Calculated properties

Task: estimate the r²SCAN+rVV10 result for SrNbO2N in Ima2, No. 46.
Answer: magnetic moment per atom 0.00 Bohr magnetons per atom

Q: What does DFT (r2SCAN) give for Li2RuRh3Ga2 in Pn-3m, No. 224?
A: The magnetic moment per atom is 0.17 Bohr magnetons per atom.

Q: What does DFT (r2SCAN) give for Fe3CoAs2 in P-4m2, No. 115?
A: The magnetic moment per atom is 0.00 Bohr magnetons per atom.

Q: What does DFT (r2SCAN) give for TlCr(SO4)2 in P-3 (remark: the magnetic order is undecided)?
A: The magnetic moment per atom is 0.25 Bohr magnetons per atom.

Task: estimate the r²SCAN+rVV10 result for CsPr2Ag3Te5 in Cmcm (remark: 4f moments left out).
Answer: magnetic moment per atom 0.00 Bohr magnetons per atom

Task: estimate the DFT (r2SCAN) result for Na5Fe3Ru2O10 in C2/m, No. 12 (remark: the magnetic order is undecided).
Answer: magnetic moment per atom 0.00 Bohr magnetons per atom

Task: estimate the DFT (r2SCAN) result for RbCu(SO4)2 in P321, No. 150 (remark: the magnetic order is undecided).
Answer: magnetic moment per atom 0.17 Bohr magnetons per atom

Task: estimate the DFT (r2SCAN) result for CaHgBi in P63mc, No. 186.
Answer: magnetic moment per atom 0.00 Bohr magnetons per atom

Q: What does r²SCAN+rVV10 give for PdSc6I10 in P-1, No. 2?
A: The magnetic moment per atom is 0.00 Bohr magnetons per atom.

Task: estimate the r²SCAN+U result for AgNi(SO4)2 in P-1.
Answer: magnetic moment per atom 0.08 Bohr magnetons per atom

Task: estimate the DFT-PBE result for BaAu2S2 in I41/amd.
Answer: magnetic moment per atom 0.00 Bohr magnetons per atom

Q: What does DFT-PBE give for CaZrSi2O7 in C2?
A: The magnetic moment per atom is 0.00 Bohr magnetons per atom.

Task: estimate the DFT (r2SCAN) result for Sb2Te2O11 in C2/c, No. 15.
Answer: magnetic moment per atom 0.00 Bohr magnetons per atom

Task: estimate the r²SCAN+rVV10 result for Tl2BiInS4 in C2/c.
Answer: magnetic moment per atom 0.00 Bohr magnetons per atom

Task: estimate the r²SCAN+D3 result for Hg3Te2Br2 in I213, No. 199.
Answer: magnetic moment per atom 0.00 Bohr magnetons per atom

Q: What does DFT-PBE give for Li9Al in R-3m, No. 166?
A: The magnetic moment per atom is 0.00 Bohr magnetons per atom.